First-principles data

Q: What does SG4 give for Lu substituting for Ca in CaZnHf2N4 (Cmcm) (1 in 4) (remark: doubtful: it includes the strain energy of another functional's geometry)?
A: The substitutional energy is -0.65 eV.

Task: estimate the DFT (LDA) result for a (10-10)-oriented Au2CuNi3Sn6 surface (P-3m1, #164) (10.6 Å film).
Answer: workfunction 4.45 eV